According to a fit to the RPA's screening (on r2SCAN's bands), CdGeN2 (I-42d) has a screening wave vector of 1.42 Å⁻¹.
At the a fit to the RPA's screening (on r2SCAN's bands) level, β-MgCl2 (P-3m1) shows a screening wave vector of 1.31 Å⁻¹.
At the a fit to the RPA's screening (on r2SCAN's bands) level, CaAg2GeS4 (I222, #23) shows a screening wave vector of 1.28 Å⁻¹.
At the a fit to the RPA's screening (on r2SCAN's bands) level, Mg2PN3 (Cc) shows a screening wave vector of 1.39 Å⁻¹.